DFT results

PBEsol+SOC predicts that Ag2ZnSn (Cmmm) has a theoretical band gap of 0.00 eV. r2SCAN predicts that Zr3N2 (R-3m) (under 3 GPa) has an atomic volume of 14.3 Å³ per atom. r2SCAN+rVV10 gives Cs3RbPb4Br12 (Pm) (remark: doubtful: it includes the strain energy of another functional's geometry) an E_f of -1.68 eV atom⁻¹. optB88-vdW predicts that Cd2PtAg (Pmmm) has a DOS within ~0.2 eV of EF of 0.338 states/eV per atom and an average band velocity magnitude at EF of 9.546 10⁵ m/s.